First-principles data

We ran r2SCAN meta-GGA on an O atom (bonded to 1 In and 3 Zn; 3.92 Å from the defect) at interstitial H (charge -1; as H on metal; nearest metals Zn at 1.6 Å, In at 2.1 Å, Zn at 2.1 Å, Ga at 3.0 Å and In at 3.2 Å) in InGaZnO4 (amorphous, low density, 4.75 g/cm³) (remark: not checked against measurements; a learned potential made the glass; usually not the lowest form at this charge; without the cell's charged background, about 0.2 eV higher per unit of positive charge; with the core hole its sign may differ) and found that its initial-state O 1s binding energy relative to the average for oxygen in the defect-free film is -0.23 eV and its defect-induced initial-state shift in the O 1s binding energy of the same atom is 0.01 eV.